Formula, Space group, Theory, Interband part of Im ε(ω) at a photon energy of 3 eV, Interband part of Im ε(ω) at a photon energy of 5 eV
Sc4BiS2, "Cmcm, #63", r2SCAN meta-GGA, 8.3, 8.0